PBEsol predicts that tetragonal magnesium chloride (MgCl₂) [I4̄2d, No. 122] (remark: without LO-TO splitting) has a maximum zone-center phonon frequency (no LO-TO splitting) of 353 1/cm.
vdW-DF-cx predicts that cubic Sr₂LuFeO₆ [Fm3̄m, No. 225] (remark: not the ground state; doubtful: it includes the strain energy of another functional's geometry) has an E_form of -2.81 eV/atom.
HSE06 gives hexagonal Zr₃In₃Al₂ [P6̄2m, No. 189] an elastic stiffness coefficient c33 of 169.0 GPa, an elastic stiffness coefficient c44 of 99.65 GPa, an isotropic Poisson ratio (VRH) of 0.234, a longitudinal sound velocity vl (polycrystalline) of 5.207 km s⁻¹, a speed of sound (shear waves, polycrystal) of 3.067 km s⁻¹ and a θD^el of 367.5 K.
optB88-vdW gives orthorhombic In₃PAsN [Imm2, No. 44] an E_form of -0.07 eV/atom.
M06-SX gives monoclinic AlGa₂AsO₇ [Cm, No. 8] (on the lattice of AlGa2PO7) a computed Eg (direct) of 6.005 eV.
HSE06 predicts that orthorhombic MgLuAlO₄ [Imma, No. 74] has a computed Eg (direct) of 5.052 eV.
HSE06 predicts that rhombohedral ordered Mg₀.₂Cd₀.₈S₀.₄Se₀.₆ [R3m, No. 160] has a bulk modulus of 53 GPa.
PBEsol gives monoclinic NaTl₂TaO₄ [Cm, No. 8] an atomic volume of 18.7 Å³/atom.
HSE06 gives tetragonal MgWRh₂ [P4/mmm, No. 123] (+1.5% biaxial strain in the (100) plane) a near-Fermi-level density of states (DOS, window half-width ≈ 0.2 eV) of 0.474 states/eV per atom, an average band velocity magnitude at EF of 6.630 10⁵ m/s and an average of the two in-plane principal stresses (tension taken as positive) of 5.572 GPa.
DD-RSH-CAM gives hexagonal molybdenum dinitride (MoN₂) [P6̄m2, No. 187] (at 16 GPa) a computed Eg (direct) of 1.763 eV.
MACE-MPA-0 (machine-learned potential) gives monoclinic ordered Ge₀.₆₂₅Si₀.₃₇₅ [Pm, No. 6] a lowest ω_opt(Γ) (< 0 if imaginary) of 77.70 1/cm.
r2SCAN predicts that monoclinic BeZn₅SSe₅ [Pm, No. 6] (at 1 GPa) has a lattice parameter a of 6.746 Å, a b of 3.898 Å, a c-axis lattice parameter of 9.560 Å, a density of 5.038 g/cm3, a nearest-neighbor distance averaged over all atoms of 2.337 Å and a minimum first-shell distance around Be of 2.156 Å.
r2SCAN gives tetragonal FePdCu₂ [P4mm, No. 99] (-1% uniaxial strain along [100]) a c-axis lattice parameter of 7.102 Å, a density of 9.543 g/cm3, a nearest-neighbor distance averaged over all atoms of 2.550 Å, a minimum first-shell distance around Fe of 2.563 Å, a longest Fe bond length in the first coordination shell of 2.676 Å and an avg. transverse strain εT of 0.377 %.
HSE06 gives TlRbBi2S4 [C2] a density of 5.337 g/cm3, a nearest-neighbor distance averaged over all atoms of 2.726 Å, a lattice parameter a of 9.048 Å, a b of 9.419 Å, a c-axis lattice parameter of 7.191 Å and a cell angle beta (conventional cell) of 121.9 degrees.
TM gives triclinic ordered BaAs₀.₅P₃.₅ [P1, No. 1] an atomic volume of 25.1 Å³/atom.
HSE06 gives orthorhombic HfZr₂Pt₃Zn₃ [Amm2, No. 38] an atomic volume of 17.3 Å³/atom.